Computed values

Calculations on the reaction N2H4* → 2 NH2* on Ru(10-15) precovered with 1.8 PhEt per nm² (1.69 nm² cell, PhEt: ethylbenzene) with rev-vdW-DF2 yield a nitrogen–nitrogen distance in the transition structure (bond being broken) of 1.78 Å, a TS imaginary mode frequency with a frozen slab (absolute value) of 488 cm-1, a net charge on the adsorbate at the saddle point (Bader partitioning) of -0.09 e and a zero-point energy correction to the forward activation energy of -0.10 eV.
With r2SCAN+rVV10, we obtain for the reaction Si-N + HBr → Si-Br + H-N of one molecule with one Si-N bond in a-Hf2Si2O5N2 (at one 1.78 Å bond picked for a low transition state, with the attacked Si bonded to 2 O and 2 N, and the leaving N to 1 Si and 3 Hf at angles of 98°, 112° and 136° to the bond) (remark: barely checked against measurements; a learned potential made the glass; other bonds change too; probably about 0.2 eV too low, to judge by coupled cluster on molecules; the search is unsure in glasses with a metal; the highest of 2 saddles; includes the molecule's move from another atom, where it may react more easily; a higher saddle may lie on the way) a reaction barrier measured from the molecule's most stable state beside the bond of 1.54 eV.
With transition-state theory on HSE06-D3(BJ)//r2SCAN+rVV10, we obtain for the ligand transfer F* + SiBr4 → Br* + SiFBr3, which hands Br to a top In atom (originally bonded to 6 F) on InF3(01-12) (1.17 nm² cell) (remark: r2SCAN+rVV10 missed its lab check on barriers) a log10 of the pseudo-first-order rate constant in s⁻¹ per free site, from the gas at 1 Torr and 150 °C of 2.4, a log10 of the pseudo-first-order rate constant in s⁻¹ per free site, from the gas at 1 Torr and 250 °C of 2.1, a log10 of the pseudo-first-order rate constant in s⁻¹ per free site, from the gas at 1 Torr and 350 °C of 1.9, a log10 k (k in s⁻¹) at 150 °C, starting from the adsorbed state of 8.5, a log10 k (k in s⁻¹) at 250 °C, starting from the adsorbed state of 9.2 and a log10 k (k in s⁻¹) at 350 °C, starting from the adsorbed state of 9.7.
With vdW-DF2, we obtain for hexafluoroacetylacetone (enol form) adsorbed on clean Pt(111) (coverage 0.94 per nm², intact) (remark: the same calculation in r2SCAN+rVV10 missed its lab check) an adsorption energy (negative if bound) of -0.28 eV.
With GGA-PBEsol, we obtain for randomly distributed substitutional V on Al sites in cubic AlRu in Pm-3m (2.8 per 100 lattice sites, or 6% of the Al sites) a r.m.s. atomic displacement √⟨u²⟩ relative to the lattice sites of 0.01 Å and a largest principal lattice strain in any cell vs. the perfect crystal at the same volume (±2 points) of 0.2 %.
Calculations on Zn0.67Mg0.33O, layered hexagonal, buckling suppressed by constraint, Zr dopant on 2.08% and compensating V_cation on 2.08% of cation sites (stress-free, one quasi-random Zn30Mg16ZrO48 cell) with LDA (remark: the same calculation in HSE06 missed its lab check) yield a calculated bandgap (counting any defect levels) of 1.6 eV.
With r2SCAN with semicore states, we obtain for an O atom (bonded to 2 In and 1 Zn at 1.96 to 2.15 Å) in amorphous In-Ga-Zn-O (In:Ga:Zn = 2:1:3) (defect-free, quenched sample 7) (remark: such values missed their lab check; a learned potential made the glass) a ¹⁷O quadrupole coupling C_Q (eQV_zz/h) of 3.60 MHz.
With HSE, we obtain for V_O in rutile TiO2 (charge 0, spin 1, about C1 symmetry, nucleus: Ti with 6 O at 1.98 to 2.05 Å, 7.52 Å from the atom with the most spin) a Voronoi spin population of the atom of 0.692 electrons, a PAW-sphere s spin population of the atom of 0.006 electrons, an atomic p spin population ρ_p (PAW sphere) of 0.006 electrons and a d contribution to the site's PAW-sphere spin magnetisation of 0.676 electrons.
Calculations on Pb_Zn in zinc-blende ZnS (in its lowest form at each charge) with DD-r2SCAN (remark: not checked against measurements) yield a V_rel (q = 0) of 23.9 Å³, a dE_f/dε for biaxial strain in the (001) plane, tension positive, q = 0 of -95 meV/% and a dE_f/dε (uniaxial stress ∥ [110], tensile ε > 0, q = 0) of -49 meV/%.
Calculations on outward H diffusion at Cu(100) (the most weakly bound atom of an adsorbed layer of 15.4 H atoms/nm² (9 per cell), with the others left on the surface, from its most stable site up to 2.15 Å deep to that on the surface, no tunneling) with BEEF-vdW + harmonic transition-state theory on rescaled rev-vdW-DF2 geometries and vibrations (remark: not checked against measurements; a host atom moved far off its site; metastable, as a structure with another adatom moved lies lower; rough, as the saddle is mainly a motion of other atoms; the saddle leads to a state with another adatom moved) yield a decimal logarithm of the rate constant k in reciprocal seconds at 200 °C of 8.5, a decimal logarithm of the rate constant k in reciprocal seconds at 300 °C of 9.3 and a decimal logarithm of the rate constant k in reciprocal seconds at 400 °C of 9.8.
Calculations on the scission by aqueous HF2⁻ of the Nb–N bond in a NbO(OH)2-NHNbO(OH)2 cluster modeling the oxidized surface of niobium nitride (3 further explicit waters, etchant at 1 mol/L, a path on which the metal first binds the new group) with PBE0-D3(BJ)/SMD//B3LYP-D4 (remark: this method missed its lab check; includes the metal's uptake of water; the metal may hold too few waters; forms with a further bridge, which can be much lower, were left out) yield a G(reactant complex) − G(separated reactants) at 25 °C of -61.6 kJ mol⁻¹, a free energy of the Nb–F bond-forming transition state TS1 relative to the isolated reactants at 25 °C of -37.4 kJ mol⁻¹, a ΔG(IM2) relative to isolated reactants (bond unbroken, new metal-bound group other than H₂O, T = 25 °C) of -102.5 kJ mol⁻¹ and a relative free energy of the product complex (PC) at 25 °C, with the sum of the isolated reactants set to zero of -149.8 kJ mol⁻¹.
With r2SCAN-D4/SMD//B3LYP-D4, we obtain for Si-N bond cleavage in Si(NHSiH3)(NH2)2-NH2 (silicon nitride cluster model) by HO2⁻ in water, O-O bond of HO2⁻ retained (3 further explicit waters, etchant at 1 mol/L, associative path) (remark: this method missed its lab check) a G(reactant complex) − G(separated reactants) at 25 °C of 12.4 kJ mol⁻¹, a free energy of the Si–O bond-forming transition state TS1 relative to the isolated reactants at 25 °C of 35.1 kJ mol⁻¹, a Gibbs energy change from the separated reactants to the first intermediate (adduct) at 25 °C of 28.0 kJ mol⁻¹, a free energy of the hydrogen-transfer transition state TS2 with respect to the isolated reactants at 25 °C of 25.0 kJ mol⁻¹, a G_rel of intermediate 2 (adduct, 25 °C, reference: reactants at infinite separation) of 2.3 kJ mol⁻¹ and a G_rel of the 3rd TS (Si-N bond-breaking step, T = 25 °C, zero at isolated reactants) of 6.7 kJ mol⁻¹.